- AlGa2Sc2N5 (R3m, rhombohedral): MACE-MPA-0 (machine-learned potential) elastic constant C44 90.90 GPa, VRH Poisson's ratio 0.290, longitudinal sound velocity v_l (polycrystalline) 8.164 km s⁻¹, shear sound speed (polycrystalline) 4.443 km s⁻¹, Debye temperature from elastic constants 680.9 K
- YCaLiF6 (P3, trigonal): PET-MAD-S 1.6 (machine-learned potential) elastic constant C44 62.17 GPa, VRH Poisson's ratio 0.270, longitudinal sound velocity v_l (polycrystalline) 6.019 km s⁻¹, shear sound speed (polycrystalline) 3.381 km s⁻¹, Debye temperature from elastic constants 498.1 K
- Sr2BiNbO6 (R-3): MACE-MPA-0 (machine-learned potential) elastic constant C44 36.00 GPa, VRH Poisson's ratio 0.339, longitudinal sound velocity v_l (polycrystalline) 5.373 km s⁻¹, shear sound speed (polycrystalline) 2.653 km s⁻¹, Debye temperature from elastic constants 356.3 K
- Mo2WNb (P4/mmm, tetragonal): PET-OMAD-S (machine-learned potential) elastic constant C44 74.96 GPa, VRH Poisson's ratio 0.335, longitudinal sound velocity v_l (polycrystalline) 5.449 km s⁻¹, shear sound speed (polycrystalline) 2.713 km s⁻¹, Debye temperature from elastic constants 360.6 K
- MoWTiTa (F-43m, cubic): r2SCAN elastic constant C44 49.21 GPa, VRH Poisson's ratio 0.385, longitudinal sound velocity v_l (polycrystalline) 4.742 km s⁻¹, shear sound speed (polycrystalline) 2.052 km s⁻¹, Debye temperature from elastic constants 272.0 K
- Ta3W2N5 (P-6m2): SevenNet-0 (machine-learned potential) elastic constant C44 88.25 GPa, VRH Poisson's ratio 0.337, longitudinal sound velocity v_l (polycrystalline) 5.652 km s⁻¹, shear sound speed (polycrystalline) 2.804 km s⁻¹, Debye temperature from elastic constants 425.6 K
- Y3Li2Ag (P4/mmm): PET-MAD-S 1.6 (machine-learned potential) elastic constant C44 25.09 GPa, VRH Poisson's ratio 0.269, longitudinal sound velocity v_l (polycrystalline) 3.856 km s⁻¹, shear sound speed (polycrystalline) 2.169 km s⁻¹, Debye temperature from elastic constants 246.2 K
- face-centered tetragonal indium: PBEsol elastic constant C44 8.73 GPa; vs expt.: C44 6.55 GPa (single crystal, 293 K)